First-principles data

compound & symmetry & case & method & remark & p-projected spin magnetization within the atom's PAW sphere [electrons] \\
\hline
monoclinic hafnia & P2$_1$/c, #14 & $\mathrm{F_{i}}$-$\mathrm{H_{i}}$ associate, charge +1, spin 1/2, about C1 symmetry, nucleus: O with 1 F at 2.12 Å, 3 Hf at 2.17 to 2.22 Å and 1 O at 2.23 Å, with the most spin & HSE06 hybrid DFT & - & 0.611 \\
alpha-aluminum oxide & - & $\mathrm{N_{i}}$ center, charge +2, spin 1/2, about C1 symmetry, nucleus: N with 2 O at 1.33 to 1.37 Å and 1 Al at 1.92 Å, part of the defect and with the most spin & HSE06 hybrid DFT & a lower, rearranged state exists & 0.519 \\
quartz (silica) & P3$_2$21, #154 & $\mathrm{B_{Si}}$-$\mathrm{H_{i}}$ associate, charge -1, spin 1/2, about C1 symmetry, nucleus: O with 2 Si at 1.60 to 1.63 Å, 2.35 Å from the atom with the most spin & HSE06 hybrid DFT & this charge is never the stable one & 0.017 \\